Calculated properties

- Co3Cr2Ni3 (Pmmm), Fe_Ni (next to 6 Co, 4 Cr and 2 Ni), 1 out of 12: r²SCAN largest local magnetic moment (spin contribution) 2.808 μB
- Mg4CuO5 (I4/mmm), (110) surface, 6.3 Å film: HSE largest local magnetic moment (spin contribution) 0.778 μB
- FeIr3 (Pm-3m): optB86b-vdW+SOC (remark: doubtful) largest local magnetic moment (spin contribution) 0.690 μB
- Ge2SiSn (Pmm2), neutral V_Ge (site 3 of 6), 32-atom host supercell: r²SCAN largest local magnetic moment (spin contribution) 0.000 μB